DFT results

[RPBE] Ta at the Σ13 (431) symmetric tilt boundary with a [-111] tilt axis in bcc molybdenum, number of solute atoms per unit GB area = 0.99 nm⁻² (remark: the same calculation in r2SCAN missed its lab check): E_seg at the most stable site (reference: most stable site in bulk Mo, negative = bound) = -0.20 eV